* HfAuAl (#189): DFT (r2SCAN) elastic tensor component C11 239 GPa, elastic tensor component C12 91.8 GPa, elastic tensor component C13 122 GPa, elastic tensor component C33 229 GPa, elastic tensor component C44 99.2 GPa
* HoCu2Ge2 (#139): DFT (r2SCAN) mean Bader basin volume V_Bader of Ho 16.4 Å^3, mean Bader basin volume V_Bader of Cu 13.9 Å^3, mean Bader basin volume V_Bader of Ge 19.1 Å^3
* Ag2Ni3F8 (#12): r2SCAN+U depth of the other spin channel's band edge below the valence band maximum 0.07 eV, width of the fully spin-polarized energy window above the CBM 0.11 eV
* Ba5Zn2(BO3)4F2 (#15): DFT (r2SCAN) splitting of the top two valence bands 0.00 eV